molybdenum substituting for copper at the (211) twin boundary in θ-CuAl2, substitutional at the most compressed Cu site, one solute per 0.74 nm²; r²SCAN (remark: not checked against measurements); E_seg vs. substitutional solute in bulk CuAl2 (E_seg < 0: segregation favored) -0.09 eV